Calculated properties

LAK on r²SCAN geometries run on amorphous In-Ga-Zn-O (In:Ga:Zn = 2:1:1), Zn atom (bonded to 3 O; to 4 O without the defect; 2.26 Å from the defect) at an O vacancy (charge 0; the missing O was bonded to 2 In and 2 Zn; nearest metals In at 1.3 Å, In at 1.8 Å, Zn at 2.3 Å, Zn at 2.7 Å and Ga at 3.5 Å) (remark: such values missed their lab check; a learned potential made the glass; includes a lasting rearrangement of the glass) finished: electric quadrupole interaction constant C_Q(⁶⁷Zn) = 47.9 MHz
HSE06 on r²SCAN geometries run on low-density amorphous structure of InGaZnO4 at 5.24 grams per cubic centimetre, Zn atom (bonded to 4 O; 2.95 Å from the defect) at an O vacancy (charge 0; the missing O was bonded to 1 Ga and 2 Zn; nearest metals Ga at 1.6 Å, Zn at 1.7 Å, Zn at 2.1 Å, Zn at 2.9 Å and Ga at 3.0 Å) (remark: such values missed their lab check; a learned potential made the glass; includes a lasting rearrangement of the glass) finished: electric quadrupole interaction constant C_Q(⁶⁷Zn) = -16.3 MHz
HSE06 on r²SCAN geometries run on amorphous In-Ga-Zn-O (In:Ga:Zn = 1:3:2), Zn atom (bonded to 4 O at 1.89 to 2.02 Å), sample 4, generated by quenching, no defect introduced (remark: such values missed their lab check; a learned potential made the glass) finished: electric quadrupole interaction constant C_Q(⁶⁷Zn) = -24.7 MHz
HSE06 on r²SCAN geometries run on amorphous InZnO_x (In/Zn = 5/1), Zn atom (bonded to 4 O; 2.02 Å from the defect) at an O vacancy (charge +2; the missing O was bonded to 2 In and 1 Zn; nearest metals In at 1.9 Å, Zn at 2.0 Å, In at 2.2 Å, In at 3.0 Å and In at 3.2 Å) (remark: such values missed their lab check; a learned potential made the glass; the structure isn't a minimum in HSE06) finished: electric quadrupole interaction constant C_Q(⁶⁷Zn) = -26.2 MHz
r2SCAN run on amorphous In-Ga-Zn-O (In:Ga:Zn = 2:2:1), Zn atom (bonded to 4 O; 2.59 Å from the defect) at interstitial H (charge -1; as a hydroxyl; nearest metals Zn at 2.6 Å, In at 2.7 Å, In at 2.8 Å, In at 3.0 Å and Ga at 3.2 Å) (remark: such values missed their lab check; a learned potential made the glass; metals trap two of the electrons, and in HSE06 such forms are almost never as stable as charge +1; includes a lasting rearrangement of the glass) finished: electric quadrupole interaction constant C_Q(⁶⁷Zn) = -27.2 MHz, η (EFG) = 0.65
LAK on r²SCAN geometries run on amorphous In-Zn oxide (In:Zn = 1:3), Zn atom (with a share of the trapped electrons; neighbours O at 1.93 and 2.04 Å; nearest metal Zn at 2.48 Å; 2.03 Å from the defect) at an O vacancy holding one H (charge -1; as H on metal; the missing O was bonded to 1 In and 3 Zn; nearest metals Zn at 1.9 Å, Zn at 2.0 Å, Zn at 2.1 Å, In at 2.1 Å and Zn at 3.0 Å) (remark: such values missed their lab check; a learned potential made the glass; it may ionize in a larger cell; metals trap two of the electrons, and in HSE06 such forms are almost never as stable as charge +1) finished: electric quadrupole interaction constant C_Q(⁶⁷Zn) = 41.9 MHz, η (EFG) = 0.69
HSE06 on r²SCAN geometries run on amorphous In-Ga-Zn-O (In:Ga:Zn = 1:1:4), Zn atom (bonded to 5 O at 1.96 to 2.12 Å), sample 1, generated by quenching, no defect introduced (remark: such values missed their lab check; a learned potential made the glass) finished: electric quadrupole interaction constant C_Q(⁶⁷Zn) = -21.0 MHz
HSE06 on r²SCAN geometries run on amorphous GaZnO_x (Ga/Zn = 1/1), Zn atom (bonded to 4 O; 3.82 Å from the defect) at an O vacancy holding one H (charge -1; as H on metal; the missing O was bonded to 2 Ga and 2 Zn; nearest metals Ga at 1.3 Å, Zn at 1.8 Å, Zn at 2.1 Å, Zn at 3.2 Å and Zn at 3.4 Å) (remark: such values missed their lab check; a learned potential made the glass; metals trap two of the electrons, and in HSE06 such forms are almost never as stable as charge +1; the sign means little, as η is near 1) finished: electric quadrupole interaction constant C_Q(⁶⁷Zn) = 11.2 MHz